Simulation summary

Compound & Case & Functional & Remark & Energy of the substitutional Ga above the most stable state of Ga there [eV] \\
\hline
gallium diffusion along the coincidence-site-lattice interface between rhodium (111) and titanium-terminated TiN(111) & domain-matched at 16:13 surface unit cells, 13.9° twist, TiN carrying strains of -0.4% and -0.4% & RPBE & the same calculation in r2SCAN missed its lab check; an idealized interface & 0.00 \\